DFT results

crystal, symmetry, case, functional, remark, result, observed
rutile TiO2, P42/mnm, "neutral Ti vacancy, 24-atom cell, O-rich", r²SCAN, doubtful: it includes the strain energy of another functional's geometry, formation energy 6.17 eV, -
RuNi₂Al₃ intermetallic, "Cmmm, no. 65", "(100) surface, 4.0 Å film", r²SCAN, -, surface energy 2.19 J/m2, -
yttrium scandium nitride YScN₂, "P4/mmm, no. 123", "(110) surface, 14.2 Å film", WC, -, ionization energy 3.00 eV, -
ordered W₀.₅Mo₀.₅Se₁.₅Te₀.₅, "C2/m, no. 12", -, r²SCAN, doubtful: it includes the strain energy of another functional's geometry, formation energy -0.54 eV/atom, -
NaBaBi intermetallic, "P-62m, no. 189", -, GGA-PBEsol, -, calculated band gap 0.39 eV, -
SnSi2O6, C2, -, DFT-LDA, -, calculated widest gap near the Fermi level 3.300 eV; calculated gap between filled and empty levels 3.300 eV, -
titanium tin oxide TiSnO₄, "Cmmm, no. 65", "(010) surface, 6.7 Å film", GGA-PBEsol, -, surface energy 0.67 J/m2, -
tin lead magnesium selenide SnPb₂Mg₃Se₆, "C2/m, no. 12", -, GGA-PBE, -, density 5.942 g/cm³; mean distance to the nearest neighbour 2.859 Å; lattice constant a 7.136 Å; lattice constant b 12.36 Å; lattice constant c 7.244 Å; β of the conventional cell 109.2 °, -
awaruite (FeNi₃), -, -, MACE-MPA-0 (machine-learned potential), doubtful: the cell and its end members may not have kept one structure, energy of mixing from Fe and Ni in the Fm-3m structure -119.5 meV/atom, -
Mn2P, P-62m, -, DFT-LDA, -, density of states within about 0.4 eV of the Fermi level 0.852 states/eV per atom; spin polarisation near the Fermi level 28.60 %; largest spin moment on one atom 2.734 μB, "ordered moment = 1.68 μB (hexagonal, for Mn, 4.2 K, Mn II site)"
YCrO3, Pnma, "(001) surface, 5.2 Å film", GGA-PBEsol, not the ground state, net magnetic moment 0.60 μB/atom, -
Au₂CuSn₃ intermetallic, "P-6m2, no. 187", -, MACE-MPA-0 (machine-learned potential), -, shear modulus (Hill average) 16.61 GPa; Young's modulus (Hill average) 46.20 GPa; elastic constant C11 89.13 GPa; elastic constant C12 67.47 GPa; elastic constant C13 53.04 GPa; elastic constant C33 108.2 GPa, -